| compound | system | theory | remark | result |
|---|---|---|---|---|
| amorphous HfO₂ with a surface F density of 6.7 nm⁻² | reaction [C4H9S]* + MoO2Cl2 → Cl* + [C4H9S]MoO2Cl at a full inhibitor layer of butanethiol (bound by BuSH + F* → C4H9S* + HF; 4.2 per nm²), less one molecule per cell,, surface cell area 1.19 nm² | optB88-vdW//r²SCAN+rVV10 | not checked against measurements; one patch of a glass that a learned potential made; other bonds change too; the slab has a lower form | energy of the adsorbed products relative to the separated reactants -0.86 eV; reaction energy between isolated reactants and isolated products 0.45 eV |
| hydroxylated hexagonal La2O3(0001), with 10.0 OH per nm² | reaction O-H* + MoO2Cl2 → O-MoOCl2(OH)*, 1.20 nm² cell | ωB97M-V//r²SCAN+rVV10 | not checked against measurements; other bonds change too; the slab has a lower form; the surface has many forms, and lower ones may exist | energy of the adsorbed products relative to the separated reactants -2.31 eV |
| bare TiN(100) | reaction Ru(tmm)(CO)3 → Ru(tmm)(CO)2* + CO* (Ru(tmm)(CO)3 = tricarbonyl(trimethylenemethane)ruthenium) at a full inhibitor layer of diethyl sulfide (bound by Et2S → C2H5S* + C2H5*; 2.2 per nm²), less one molecule per cell,, 1.78 nm² cell | rev-vdW-DF2//r²SCAN+rVV10 | not checked against measurements | energy of the adsorbed products relative to the separated reactants -0.69 eV |
| Si0.5Ge0.5(100), with OH on each dimer's Si and H on its Ge, on alternate sides of the row | reaction MoO2Cl2 → MoO2Cl* + Cl* (opening one of the surface's Si-Ge bonds), 1.22 nm² cell | optB88-vdW//r²SCAN+rVV10 | not checked against measurements; a structure isn't fully relaxed; its electronic state is in doubt; one random arrangement of the alloy; other bonds change too | energy of the adsorbed products relative to the separated reactants -0.90 eV |